Computed values

We ran v2-sregTM on the (100) tetragonal GaBa surface (I4/mmm) (7.3 Å slab) and found that its E_vac − EF is 2.96 eV.
When neutral arsenic on the bismuth site in monoclinic Rh2AsBi (P21/c) (32 atoms per supercell, pure elements as reference) is calculated with HSE06 (remark: doubtful: it includes the strain energy of another functional's geometry), the formation energy E_f is 0.07 eV.
We ran GGA-PBEsol on substitutional chlorine on the tellurium site (site 3 of 3) in monoclinic AlAg2Te3 (Cc) (1 out of 18) and found that its DOS near EF (about ±0.4 eV) is 0.419 states/eV per atom.
We ran HSE06 on the (010) surface of Ca6IrAg5 (Cmmm) (7.6 Å film) and found that its theoretical Eg is 0.00 eV.